compound, symmetry, system, method, density of states within about 0.4 eV of the Fermi energy [states/eV per atom]
Si3CGe2, P3m1, "Sb_Ge (site 1 of 2), substitution level 1/8", r²SCAN+rVV10, 0.149